MeCpPtMe3 + clean Ti(0001) adsorption system, molecular adsorbate, areal density 0.84 nm⁻²
functional: rev-vdW-DF2
remark: the same calculation in r2SCAN+rVV10 missed its lab check; the program warned about an electronic state; partly dissociated, with a bond stretched by over 18%; at best metastable, as a reacted form is lower in r2SCAN+rVV10
E_ads (negative for stable adsorption): -3.71 eV

Bi3SbTe6 in R-3m, interstitial Au, an ordered alloy
functional: HSE06
remark: a lower state may be missing; spin-orbit coupling matters here, and is left out; less sure for a partly filled d or f shell; a charge may not be stable; this method missed its lab check
(1+/1−) thermodynamic transition level above the valence band edge: 0.69 eV
(1+/1−) thermodynamic transition level below the conduction band edge: 0.03 eV